Computed values

We ran r2SCAN molecular dynamics on the recoil ejection of HfF3 from the surface of rearranged form of fluorinated monoclinic HfO2(-111), with F, then modified (O replaced by 2 F: 0.8 per nm²) (recoil: 9.752 eV to whole HfF3, direction: outward normal, Hf-F bonds to surface: 3, depth of group's Hf below highest atom: 1.07 Å, cell: 1.31 nm², temperature: 0 K, one trajectory) (remark: may be off, as the trajectory didn't conserve energy well) and found that its rise of the HfF3 (at 20.04 fs) is 0.55 Å, its rise of the HfF3 (at 38.04 fs) is 1.01 Å, its rise of the HfF3 (at 62.04 fs) is 1.55 Å, its rise of the HfF3 (at 86.04 fs) is 2.05 Å, its rise of the HfF3 (at 110.04 fs) is 2.51 Å and its rise of the HfF3 (at 137.04 fs) is 3.00 Å.